With r²SCAN, we obtain for LaGaTiO5 (C2/c) an electron mass (along c) of 0.85 m_e, an electron mass (normal to the bc plane) of 2.8 m_e and an electron mass (along b) of 4.1 m_e. With r2SCAN+U, we obtain for monoclinic radium vanadium fluoride (RaVF₆) (C2/m, no. 12) an electron mass (along b) of 10 m_e, an electron mass (at 14° from the normal to the bc plane) of 11 m_e and an electron mass (at 14° from c) of 24 m_e. Calculations on orthorhombic CsCdCmTe₃ (Cmcm, no. 63) with r2SCAN+rVV10 yield an electron mass (along c) of 3.8 m_e, an electron mass (along a) of 4.6 m_e and an electron mass (along b) of 28 m_e. With r2SCAN+U, we obtain for rhombohedral bismuth nickel iron oxide (BiNi₂FeO₆) (R3, no. 146) an electron mass (in the ab plane) of 0.39 m_e and an electron mass (along c) of 0.38 m_e. With r²SCAN, we obtain for orthorhombic Rb₅RuO₄F₂ (Amm2, no. 38) an electron mass (along c) of 7.0 m_e and an electron mass (along a) of 47 m_e. With r²SCAN, we obtain for trigonal sodium lithium zinc hydride (Na₃LiZn₂H₈) (P3̄m1, no. 164) an electron mass (in the ab plane) of 0.55 m_e and an electron mass (along c) of 0.62 m_e. With r2SCAN+rVV10, we obtain for tetragonal cesium rubidium tin fluoride (CsRbSnF₄) (I4mm, no. 107) an electron mass (in the ab plane) of 0.64 m_e and an electron mass (along c) of 0.54 m_e. Calculations on monoclinic thallium lanthanum actinium sulfide (Tl₃La₂AcS₆) (C2/m, no. 12) with r2SCAN+rVV10 yield an electron mass (at 2° from a) of 1.3 m_e, an electron mass (along b) of 1.5 m_e and an electron mass (at 2° from the normal to the ab plane) of 1.9 m_e. With r2SCAN+U, we obtain for tetragonal rubidium thallium vanadium fluoride (Rb₂TlV₂F₇) (I4/mmm, no. 139) an electron mass (in the ab plane) of 0.47 m_e. With r2SCAN+rVV10, we obtain for In2Te2S (C2/m) an electron mass (along b) of 0.19 m_e, an electron mass (at 12° from the normal to the ab plane) of 0.49 m_e and an electron mass (at 12° from a) of 3.3 m_e. Calculations on Ag2GeSiSe4 (Pmn21) with r2SCAN+rVV10 yield an electron mass (along c) of 0.34 m_e, an electron mass (along a) of 0.51 m_e and an electron mass (along b) of 1.7 m_e. Calculations on monoclinic C₁₂H₁₄N₂O₆S (C2/c, no. 15) with r2SCAN+rVV10 yield an electron mass (along c) of 2.0 m_e, an electron mass (along b) of 4.9 m_e and an electron mass (normal to the bc plane) of 16 m_e. With r2SCAN+rVV10, we obtain for monoclinic cesium silver ruthenium chloride (CsAgRuCl₆) (C2, no. 5) an electron mass (at 20° from [101]) of 10 m_e and an electron mass (at 15° from [10−1]) of 34 m_e. Calculations on trigonal LaCeGeI₂ (P3m1, no. 156) with r2SCAN+rVV10 yield an electron mass (in the ab plane) of 0.34 m_e and an electron mass (along c) of 1.3 m_e. With r²SCAN, we obtain for CrPaO5 (C2) an electron mass (along b) of 3.4 m_e and an electron mass (along a) of 3.7 m_e. Calculations on GdAuO3 (Pbcm) with r²SCAN yield an electron mass (along c) of 1.2 m_e, an electron mass (along b) of 6.5 m_e and an electron mass (along a) of 8.9 m_e.